Computed values

PtCaSb [Pnma] by r²SCAN -> net moment 0.00 μB per atom
Ge3Sb4O12 [I-43d] by r²SCAN -> net moment 0.00 μB per atom